Simulation summary

r2SCAN meta-GGA run on AlPt2Mn, thin film exposing the (110) face, about 12 Å thick, with Ga for the outermost Al finished: vacuum work function = 4.59 eV
DFT (PBEsol) run on orthorhombic Cu3Au4Ni (Pmmm), neutral Va_{Ni}, 32-atom cell, from the pure elements finished: defect formation enthalpy ΔHf = 0.33 eV
SevenNet-l3i5 (machine-learned potential) run on trigonal Ho2CN2O2 (P-3m1) finished: cell volume per atom = 14.0 A^3/atom
DFT-LDA run on Cs3Ag3P2 (R-3m), neutral H interstitial, 32-atom cell, from the pure elements (remark: doubtful: it includes the strain energy of another functional's geometry) finished: defect formation enthalpy ΔHf = 0.62 eV
r2SCAN meta-GGA run on tetragonal Ga5CoRh4 (P4/mmm) finished: D(E) averaged from about 0.2 eV below to about 0.2 eV above EF = 0.264 states/eV per atom, spin polarisation in the vicinity of the Fermi level = 18.74 %, largest local magnetic moment (spin contribution) = 1.126 μB
DFT (PBEsol) run on tetragonal Rh2SrAs2 (I4/mmm), Sb_{As}, 1 in 10 finished: D(E) averaged from about 0.4 eV below to about 0.4 eV above EF = 0.688 states/eV per atom
HSE06 hybrid DFT run on tetragonal AlAuTi(110) surface (I4mm), 10.4 Å film finished: calculated electronic band gap = 0.00 eV
optB88-vdW run on Fe4TiSi3 (P4/mmm), Sn substituting for Si (site 1 of 3), 1 in 12 (remark: doubtful: it includes the strain energy of another functional's geometry) finished: energy of substitution = 2.62 eV
DFT (PBEsol) run on monoclinic ordered AlP0.4As0.6(100) surface (C2), 4.4 Å film finished: CBM depth below vacuum = 4.74 eV
r2SCAN meta-GGA run on tetragonal ZnAg2Cl4 (I-4), Se_{Cl}, 5% Se finished: unit-cell parameter c = 10.97 Å, doped-site bond distance d_avg, averaged over the 3 nearest neighbours = 2.469 Å, per-atom volume change ΔV/V0 = -1.452 %
HSE06 hybrid DFT run on monoclinic Na2TeO3 (P2_1/c), N_{O} (site 3 of 3), 1 in 24 finished: energy of substitution = 5.11 eV
r2SCAN meta-GGA run on tetragonal Fe2LuSi2 (I4/mmm), neutral Va_{Fe}, 25-atom cell (remark: doubtful) finished: mean outward relaxation of the nearest neighbours around the defect = -0.236 Å, max. displacement of host atoms = 0.238 Å
r2SCAN meta-GGA run on monoclinic ordered Sn0.2Si0.8 (Cm), B_{Si} (site 2 of 5), 1 in 24 finished: a-axis lattice constant = 6.842 Å, lattice parameter b = 19.91 Å, unit-cell parameter c = 3.941 Å, doped-site bond distance d_avg, averaged over the 4 nearest neighbours = 2.089 Å, per-atom volume change ΔV/V0 = -3.107 %
DFT-LDA run on Y3PdZn2 (P4/mmm) finished: calculated electronic band gap = 0.00 eV
HSE06 hybrid DFT run on BaSr3Si6 (Amm2) finished: calculated electronic band gap = 0.00 eV
GAM run on rhombohedral Ni2Co3(10-11) surface (R-3m), 8.5 Å film finished: net magnetic moment μ = 1.35 μB/atom